Simulation summary

compound  space group  system  theory  result
HfNi6Zn  P-6m2  -  DFT-PBEsol  density of states within about 0.2 eV of the Fermi energy 1.127 states/eV per atom; electron spin polarization in an energy window around EF -14.56 %; maximum site-projected spin moment 0.073 μ_B
MnNi6Ga  P4/mmm  uniaxial strain ε = -2.4% along [001]  LAK  density of states within about 0.2 eV of the Fermi energy 0.418 states/eV per atom; electron spin polarization in an energy window around EF -27.04 %; maximum site-projected spin moment 3.712 μ_B
Nb2Ti4Co3  P-3m1  -  MS-PBEl  density of states within about 0.2 eV of the Fermi energy 1.017 states/eV per atom; electron spin polarization in an energy window around EF -12.48 %; maximum site-projected spin moment 1.264 μ_B
Mg2NiGaO6  R3  -0.5% biaxial strain in the (0001) plane  GAM  density of states within about 0.2 eV of the Fermi energy 0.552 states/eV per atom; electron spin polarization in an energy window around EF -87.22 %; maximum site-projected spin moment 0.202 μ_B
Zr2CoPtCu2Ga2  P-4m2  -  DFT (LDA)  density of states within about 0.2 eV of the Fermi energy 0.653 states/eV per atom
SbPSe  P4/nmm  -  PBEsol+SOC  density of states within about 0.2 eV of the Fermi energy 0.456 states/eV per atom
ZnRhSi2  P4/nmm  uniaxial strain ε = +1.5% along [010]  DFT (LDA)  density of states within about 0.2 eV of the Fermi energy 0.293 states/eV per atom; E_strain 1.287 meV atom⁻¹; uniaxial tensile stress (negative in compression) 1.711 GPa
Mo2SnS3Se3  P3m1  -  rev-vdW-DF2  density of states within about 0.2 eV of the Fermi energy 0.332 states/eV per atom